Calculated properties

Task: estimate the r²SCAN result for SrLa2Mg (Immm).
Answer: quadrupole coupling size (La) 60.6 MHz, highest NQR line (La) 11.7 MHz, field gradient Vzz (Mg) 0.32 ×10²¹ V/m², field gradient's asymmetry (Mg) 0.57, quadrupole coupling size (Mg) 1.53 MHz and highest NQR line (Mg) 0.436 MHz